{"formula": "KRb3Pd2H4", "sg": "Amm2", "case": "-2.4% uniaxial strain along [010], other dimensions held", "xc": "DFT (PBEsol)", "remark": "without LO-TO splitting", "highest optical phonon frequency at Γ [cm-1]": 1704}
{"formula": "Ca3AgSn2", "sg": "P4/mmm", "xc": "HSE06 hybrid DFT", "remark": "without LO-TO splitting", "highest optical phonon frequency at Γ [cm-1]": 181}
{"formula": "Cs2HgGeS4", "sg": "C2", "xc": "PET-OMat-S (machine-learned potential)", "remark": "without LO-TO splitting", "highest optical phonon frequency at Γ [cm-1]": 385}
{"formula": "VCu2", "sg": "Immm", "xc": "r2SCAN meta-GGA", "remark": "without LO-TO splitting", "highest optical phonon frequency at Γ [cm-1]": 266}